Task: estimate the r²SCAN on r²SCAN+rVV10 geometries result for a C atom (in a molecule with no bond to the surface; bonded to 4 C) of intact adsorbed dicobalt hexacarbonyl tert-butylacetylene on a-SiO2 (4.1 OH/nm²) (coverage 0.69 per nm²) (remark: one small patch, and a learned potential made the glass; the surface is metastable, as it has a lower form).
Answer: Bader charge of C (ground state) 0.14 e, Bader charge of C (with the core hole, counting its charge) -1.00 e and adsorbate's gain of Bader electrons with the core hole (which overstates the charge transfer) 0.05